Computed values

At the optB88-vdW level, a sheet of Hf3PtS8 (space group P2/m) (1 layer) shows a direction-averaged hole mass mh (harmonic mean) of 0.507 m₀.